compound; system; method; remark; E_a (from the adsorbed state) [eV]; saddle-point energy relative to the separated-reactant asymptote [eV]; ΔE‡_rev [eV]
hydroxylated α-quartz SiO₂(0001) (9.7 geminal silanols/nm²); etch step (*O)2SiF2 + MeOH(g) → (*O)SiF2(OCH3) + *OH (MeOH breaking the Si-O back bond), 1.44 nm² surface cell; RPBE//r²SCAN+rVV10; "r2SCAN+rVV10 missed its lab check on barriers; a higher saddle may lie on the way"; 1.65; 1.34; 0.88